Simulation summary

- Ti2Pt3Se10 (titanium platinum selenide) [P-3m1, #164]: LDA (VWN) (remark: doubtful) DOS near E_F (about ±0.4 eV) 0.320 states/eV per atom